Computed values

Task: estimate the BEEF-vdW result for monoclinic Hf2ZrSe4Te2 (space group Cm) (at a pressure of 8 GPa).
Answer: density of states within about 0.2 eV of the Fermi level 0.227 states/eV per atom